{"formula": "Ba3 Fe2 O9 Pt1(10-10) surface", "sg": "P63mc", "case": "terminated by a half layer of Ba2Fe2, with O beneath, from the bulk band edges", "xc": "hybrid DFT (HSE06)", "electron affinity [eV]": 3.12}
{"formula": "CdBeS2", "sg": "Pna21", "case": "interstitial Be", "xc": "r²SCAN with HSE06 band edges", "transition level above valence band (+2/+1) [eV]": 2.33, "transition level below conduction band (+2/+1) [eV]": 1.27, "transition level above valence band (+1/0) [eV]": 2.90, "transition level below conduction band (+1/0) [eV]": 0.70, "transition level above valence band (0/-1) [eV]": 3.26, "transition level below conduction band (0/-1) [eV]": 0.34}